Calculated properties

Formula; Case; Method; Remark; Result
(In, Ta) co-doped monoclinic ZrO2 (P21/c) with 6.25% In and 6.25% Ta on the cation sites; unstressed, disorder represented by a single Zr28In2Ta2O64 quasirandom cell; LDA; not checked against measurements; "short lattice constant of the pseudocubic cell 5.077 Å; intermediate axis length of the pseudocubic unit cell 5.175 Å; longest pseudocubic axis 5.234 Å"
O in place of one Pd atom in the top plane of the Pd(111) surface; O relaxes off the site; RPBE on rescaled rev-vdW-DF2 geometries; "the same calculation in rev-vdW-DF2 missed its lab check on pure metals; metastable, as the impurity lies lower away from the site"; "formation energy of substitutional O on the Pd site relative to H2O(g) − H2(g) and Pd(s) 2.35 eV; energy of segregation from the corresponding site 4.5 Å deep to this site (negative if favorable) -1.16 eV"